DFT results

Within rev-vdW-DF2, the dissociation of adsorbed RuCl(CO) into adsorbed Ru(CO) and Cl on the Al/Ru-terminated RuAl(110) surface is found to have a r(Ru···Cl) of the scissile bond in the transition structure of 3.35 angstrom, a rigid-slab imaginary frequency at the first-order saddle point, given as a positive number of 80 cm⁻¹, a net Bader charge of the adsorbate at the transition state of -1.32 e and a zero-point energy contribution to the forward activation barrier of -0.01 eV.